crystal, symmetry, system, method, remark, energy of substitution [eV]
Mn1 Rh2 Sc1, No. 123, "Pt_Rh defect, 1 in 16", DFT (r2SCAN), -, -0.70
C8 Mo1 Si7, No. 119, "Sb_Si defect (site 1 of 2), 1 in 14", r2SCAN+D3(BJ)-ATM, -, 4.01
rutile VO2, -, "Ag_V defect, 1 in 8", DFT (r2SCAN), doubtful, 6.43
Al6 Co5, No. 12, "Ni_Co defect (14-fold site), 1 in 15", DFT (PBEsol), -, -0.05
Ag1 Al1 Hg2 Se4, No. 121, "Zn_Hg defect, 1 in 8", DFT (PBEsol), -, -0.88
C2 P1 Sb1 Sc4, No. 187, "As_Sb defect, 1 in 4", r2SCAN-L, doubtful: it includes the strain energy of another functional's geometry, -0.08
Al1 As4 In3, No. 38, "Mg_In defect (site 1 of 2), 1 in 12", DFT (PBEsol), -, 0.05
Ni4 Ti3, No. 148, "Pt_Ni defect (8-fold site), 1 in 16", DFT (PBEsol), -, -0.65
tetragonal HfO2, -, "Er_Hf defect, 1 in 8", DFT (PBEsol), -, 2.32
Na2AuSn3, P63/mmc, "Cd substituting for Na (6-fold site), 1 in 8", DFT-LDA, doubtful: it includes the strain energy of another functional's geometry, 1.08
Cu1 Pd1 Sc1 Sn1, No. 216, "Al_Sn defect, 1 in 8", MACE-MPA-0 (machine-learned potential), -, -0.36
Ca1 Mn4 Si4 Zr1, No. 123, "Hf_Zr defect, 1 in 4", PET-OMat-S (machine-learned potential), -, 0.27
Ga3 P1 Sb2, No. 25, "Te_Sb defect (site 3 of 3), 1 in 8", r2SCAN-L, doubtful: it includes the strain energy of another functional's geometry, 0.24
Ra1 S2, No. 15, "Se_S defect, 1 in 16", r2SCAN+rVV10, doubtful: it includes the strain energy of another functional's geometry, 0.26
As1 Ga6 P4 Sb1, No. 6, "S_As defect, 1 in 4", hybrid DFT (HSE06), doubtful: it includes the strain energy of another functional's geometry, 0.62
pyrochlore In2Si2O7, -, "W_In defect, 1 in 8", DFT (r2SCAN), -, 2.52
PbHfO3, P-1, "F substituting for O (next to 3 Hf), 1 in 18", BEEF-vdW, doubtful: it includes the strain energy of another functional's geometry, 0.86
Cd5 Te6 Zn1, No. 23, "Sb_Te defect (next to 3 Cd and 1 Zn), 1 in 12", vdW-DF3-opt1, doubtful: it includes the strain energy of another functional's geometry, 1.21
Cl5 Cs2 Nb1 Se1, No. 107, "Te_Se defect, 1 in 4", DFT (PBEsol), -, 0.88
SbTeI, C2/m, "Br substituting for Te, 1 in 12", SevenNet-0+D3(BJ) (machine-learned potential), -, -0.84
Mn2AlB2 MAB phase, -, "Mg_Al defect, 1 in 5", DFT (PBEsol), -, 1.05
SrMg5Zn2, Immm, "In substituting for Mg (10-fold site), 1 in 15", hybrid DFT (HSE06), -, -0.46
1T-TiS2, -, "Y_Ti defect, 1 in 9", HSE06+D3(BJ), doubtful: it includes the strain energy of another functional's geometry, 0.25
Zn2SiO4-II, -, "C_Zn defect, 1 in 8", r2SCAN+D3(BJ), -, 7.12
CdHg3Te4, P-4m2, "Al substituting for Hg (site 2 of 2), 1 in 12", PET-MAD-S 1.6+D3(BJ) (machine-learned potential), -, -0.88
Ag1 Lu1 Sn1, No. 157, "Ga_Sn defect (next to 3 Ag and 6 Lu), 1 in 9", DFT (r2SCAN), -, 0.05
C3 Nb2 Ti1, No. 12, "O_C defect (site 1 of 2), 1 in 18", hybrid DFT (HSE06), -, -3.16
Al2 Cu1 Zr1, No. 12, "Ta_Zr defect (16-fold site), 1 in 9", SevenNet-0 (machine-learned potential), -, 0.57
As1 Ga2 In2 P3, No. 38, "Al_In defect, 1 in 8", DFT (r2SCAN), -, -0.72
Hg2 Mg1 Te3, No. 8, "I_Te defect (next to 2 Hg and 2 Mg), 1 in 18", DFT (PBEsol), doubtful, -0.02
InSbS, C2/m, "Se substituting for S, 1 in 12", r2SCAN+D3(BJ), -, 0.18
N3 Nb1 Sr2, No. 15, "P_N defect (site 3 of 4), 1 in 12", rev-vdW-DF2, doubtful: it includes the strain energy of another functional's geometry, 0.75